1. Se2 Tb1 Tl1 (R-3m, rhombohedral): r²SCAN and r²SCAN+rVV10 high-frequency relative permittivity 7.48, vibrational part of the static dielectric constant 13.5, refraction index 2.73, double refraction 0.114, below-bandgap Fresnel reflectance 0.216, electronic polarizability 18.7 Å³ per formula unit
2. lithium monophosphide (LiP) (P21/c, monoclinic): HSE06 hybrid DFT high-frequency relative permittivity 8.72, refraction index 2.95, double refraction 0.260, below-bandgap Fresnel reflectance 0.244, electronic polarizability 5.38 Å³ per formula unit
3. Ir1 Mg1 O6 Sr3 (R-3c, rhombohedral): PBEsol+U high-frequency relative permittivity 6.41, vibrational part of the static dielectric constant 8.21, refraction index 2.53, double refraction 0.559, below-bandgap Fresnel reflectance 0.188, electronic polarizability 22.5 Å³ per formula unit
4. double perovskite Sr2NdBiO6: HSE06 hybrid DFT high-frequency relative permittivity 4.01, refraction index 2.00, double refraction 0.018, below-bandgap Fresnel reflectance 0.111, electronic polarizability 18.6 Å³ per formula unit